Calculated properties

the reaction Ru(CH2CHCH2)2(cod)* → Ru(CH2CHCH2)(CH2CCH2)(cod)* + H* on Ru(0001) precovered with 10.1 H per nm², 1.59 nm² cell, cod: 1,5-cyclooctadiene; RPBE//rev-vdW-DF2 (remark: the search may have missed a lower arrangement of the layer; any barrier to entering the layer is left out); ETS − E(gas-phase reactant): 1.47 eV
alpha-Al2O3 (space group R-3c), N on O's site next to Zn on Al's site, charge +1, spin 1/2, about C1 symmetry, nucleus: O with 3 Al at 1.83 to 1.94 Å and 1 Zn at 2.01 Å, 2.99 Å from the atom with the most spin; r²SCAN on HSE06 geometries (remark: this charge is never the stable one; in a test radical the isotropic part was over 25% off the all-electron value); isotropic hyperfine interaction with the oxygen-17 nucleus: -10.2 MHz; uniaxial hyperfine constant b of the oxygen-17 nucleus (A∥ = a + 2b): -5.36 MHz